Computed values

When the aqueous oxidation of the Si-H bond of SiH(SiH3)(OH)-H (a cluster model of silicon) by H2O2 (3 further explicit waters, etchant at 1 mol/L, multistep oxidation) is calculated with PBE0-D3(BJ)/SMD//B3LYP-D4 (remark: this method missed its lab check), the Gibbs energy of the reactant complex relative to the separated reactants (25 °C) is 20.9 kJ/mol, the Gibbs energy of the intermediate relative to the separated reactants (adduct, 25 °C) is 68.9 kJ/mol, the Gibbs energy of the second transition state relative to the separated reactants (H-O forms, Si-H breaks, O-O breaks and H transfer, 25 °C) is 102.1 kJ/mol and the Gibbs energy of the product complex relative to the separated reactants (25 °C) is -424.6 kJ/mol.

When Ge–Ge bond rupture on H₂O attack in aqueous medium (germanium represented by the cluster Ge(GeH3)(OH)2–GeH3) (no added explicit water, 1 mol L⁻¹ etchant, direct reaction path bypassing any adduct) is calculated with ωB97M-V/SMD//B3LYP-D4 (remark: this method missed its lab check), the Gibbs energy of the reactant complex relative to the separated reactants (25 °C) is 9.7 kJ/mol, the Gibbs energy of the transition state relative to the separated reactants (Ge-O forms, Ge-Ge breaks and H transfer, 25 °C) is 163.2 kJ/mol and the Gibbs energy of the product complex relative to the separated reactants (25 °C) is 1.4 kJ/mol.

We ran LC-ωPBE-D3(BJ)/SMD//B3LYP-D4 on the aqueous scission of the silicon–germanium bond in SiH(GeH3)2-GeH3 (a molecular model for SiGe) by HF in the presence of H3O⁺ (with 3 extra waters treated explicitly, 1 mol L⁻¹ preassembled etchant, direct pathway involving no adduct) (remark: this method missed its lab check) and found that its Gibbs energy of the reactant complex relative to the separated reactants (25 °C) is 29.3 kJ/mol, its Gibbs energy of the transition state relative to the separated reactants (Si-F forms, Si-Ge breaks and 3 H transfers, 25 °C) is 151.6 kJ/mol and its Gibbs energy of the product complex relative to the separated reactants (25 °C) is -24.7 kJ/mol.

We ran r²SCAN-D4/SMD//B3LYP-D4 on the aqueous cleavage of the Ge-H bond of Ge(GeH3)3-H (a cluster model of germanium) by water (helped by H3PO4) (3 further explicit waters, etchant at 1 mol/L, direct path with no adduct) (remark: this method missed its lab check) and found that its Gibbs energy of the reactant complex relative to the separated reactants (25 °C) is 27.2 kJ/mol, its Gibbs energy of the transition state relative to the separated reactants (Ge-O forms, Ge-H breaks and 3 H transfers, 25 °C) is 142.9 kJ/mol and its Gibbs energy of the product complex relative to the separated reactants (25 °C) is 28.0 kJ/mol.

We ran ωB97M-V/C-PCM//B3LYP-D4 on aqueous Ge–N bond cleavage by H2O2 (O–O bond intact) in the GeF3-NHGe(OH)3 cluster model of an oxidized germanium nitride surface (3 extra explicit H2O, [etchant] = 1 M, associative pathway) (remark: this method missed its lab check) and found that its Gibbs energy of the reactant complex relative to the separated reactants (25 °C) is 27.9 kJ/mol, its Gibbs energy of the first transition state relative to the separated reactants (Ge-O forms, 25 °C) is 40.2 kJ/mol, its Gibbs energy of the first intermediate relative to the separated reactants (adduct, 25 °C) is 12.8 kJ/mol, its Gibbs energy of the second intermediate relative to the separated reactants (adduct, 25 °C) is 9.6 kJ/mol, its Gibbs energy of the third transition state relative to the separated reactants (2 H transfers, 25 °C) is 18.6 kJ/mol and its Gibbs energy of the third intermediate relative to the separated reactants (adduct, 25 °C) is -14.0 kJ/mol.

We ran r²SCAN-D4/SMD//B3LYP-D4 on the aqueous reaction Si(NH2)(OH)2-NH2 + H2PO4⁻ (Si–N scission, SiN_x cluster model) (3 extra explicit H2O, [etchant] = 1 M, associative pathway) (remark: this method missed its lab check) and found that its Gibbs energy of the reactant complex relative to the separated reactants (25 °C) is -4.9 kJ/mol, its Gibbs energy of the first transition state relative to the separated reactants (Si-O forms, 25 °C) is 16.9 kJ/mol, its Gibbs energy of the first intermediate relative to the separated reactants (adduct, 25 °C) is 10.3 kJ/mol, its Gibbs energy of the second transition state relative to the separated reactants (H transfer, 25 °C) is 8.4 kJ/mol, its Gibbs energy of the second intermediate relative to the separated reactants (adduct, 25 °C) is -35.0 kJ/mol and its Gibbs energy of the third transition state relative to the separated reactants (Si-N breaks, 25 °C) is -22.5 kJ/mol.

When Si-Si scission by HF(aq) (Si model cluster: Si(SiH3)(OH)2-SiH3) (no added explicit water, 1 mol L⁻¹ etchant, direct reaction path bypassing any adduct) is calculated with ωB97M-V/SMD//B3LYP-D4 (remark: this method missed its lab check), the Gibbs energy of the reactant complex relative to the separated reactants (25 °C) is 5.4 kJ/mol, the Gibbs energy of the transition state relative to the separated reactants (Si-F forms, Si-Si breaks and H transfer, 25 °C) is 152.6 kJ/mol and the Gibbs energy of the product complex relative to the separated reactants (25 °C) is -138.1 kJ/mol.

We ran ωB97M-V/C-PCM//B3LYP-D4 on the aqueous cleavage of the Ta-O bond of TaO(OH)2-OTaO(OH)2 (a cluster model of Ta2O5) by F⁻ (no further explicit waters, etchant at 1 mol/L, a path on which the metal first binds the new group) (remark: this method missed its lab check; includes the metal's uptake of water; the metal may hold too few waters; with so few waters the separated reactants lie too high, so the etchant seems too reactive; forms with a further bridge, which can be much lower, were left out) and found that its Gibbs energy of the reactant complex relative to the separated reactants (25 °C) is -55.6 kJ/mol, its Gibbs energy of the first transition state relative to the separated reactants (Ta-F forms, 25 °C) is -52.9 kJ/mol, its Gibbs energy of the intermediate relative to the separated reactants (with the bond whole and a new group other than water on the metal, 25 °C) is -138.5 kJ/mol, its Gibbs energy of the second transition state relative to the separated reactants (Ta-O breaks, 25 °C) is -48.0 kJ/mol and its Gibbs energy of the product complex relative to the separated reactants (25 °C) is -34.4 kJ/mol.

When germanium Ge-Ge bond oxidation (aqueous, oxidizer H2O2, cluster model GeH2(GeH3)-GeH3) (1 extra explicit H2O, 1 M etchant, one-step oxidation) is calculated with r²SCAN-D4/SMD//B3LYP-D4 (remark: this method missed its lab check), the Gibbs energy of the reactant complex relative to the separated reactants (25 °C) is 29.4 kJ/mol, the Gibbs energy of the transition state relative to the separated reactants (2 Ge-O bonds form, Ge-Ge breaks and O-O breaks, 25 °C) is 154.2 kJ/mol and the Gibbs energy of the product complex relative to the separated reactants (25 °C) is -321.8 kJ/mol.

We ran ωB97M-V/SMD//B3LYP-D4 on the aqueous cleavage of the Al-N bond of AlF2(H2O)-NHAl(OH)2(H2O) (a cluster model of AlN) by H2O2 (keeping its O-O bond) (3 additional explicit water molecules, 1 M etchant, pathway in which the metal first binds the incoming group) (remark: this method missed its lab check; includes the metal's uptake of water; the metal may hold too few waters; forms with a further bridge, which can be much lower, were left out) and found that its Gibbs energy of the reactant complex relative to the separated reactants (25 °C) is -20.9 kJ/mol, its Gibbs energy of the first transition state relative to the separated reactants (Al-O forms, 25 °C) is 12.6 kJ/mol, its Gibbs energy of the intermediate relative to the separated reactants (with the bond whole and a new group other than water on the metal, 25 °C) is -10.7 kJ/mol, its Gibbs energy of the second transition state relative to the separated reactants (Al-N breaks and H transfer, 25 °C) is 43.1 kJ/mol and its Gibbs energy of the product complex relative to the separated reactants (25 °C) is -52.7 kJ/mol.

We ran ωB97M-V/C-PCM//B3LYP-D4 on the aqueous cleavage of the Si-O bond of Si(CH=CH2)(CH3)2-OSiH3 (a cluster model of a silylated oxide or low-k film) by water (helped by H3PO4) (3 extra explicit H2O, [etchant] = 1 M, associative pathway) (remark: this method missed its lab check) and found that its Gibbs energy of the reactant complex relative to the separated reactants (25 °C) is 27.7 kJ/mol, its Gibbs energy of the first transition state relative to the separated reactants (Si-O forms and 2 H transfers, 25 °C) is 117.4 kJ/mol, its Gibbs energy of the intermediate relative to the separated reactants (adduct, 25 °C) is 115.2 kJ/mol and its Gibbs energy of the product complex relative to the separated reactants (25 °C) is 40.6 kJ/mol.

We ran PBE0-D3(BJ)/SMD//B3LYP-D4 on the aqueous hydrolysis of the Si-O bond of Si(NH2)(OH)2-OSiH3 (SiON cluster model) assisted by NH3 (3 extra explicit H2O, [etchant] = 1 M, associative pathway) (remark: this method missed its lab check) and found that its Gibbs energy of the reactant complex relative to the separated reactants (25 °C) is 11.7 kJ/mol, its Gibbs energy of the first transition state relative to the separated reactants (Si-O forms and H transfer, 25 °C) is 44.3 kJ/mol, its Gibbs energy of the intermediate relative to the separated reactants (adduct, 25 °C) is 10.9 kJ/mol, its Gibbs energy of the second transition state relative to the separated reactants (Si-O breaks, 25 °C) is 53.2 kJ/mol and its Gibbs energy of the product complex relative to the separated reactants (25 °C) is 13.8 kJ/mol.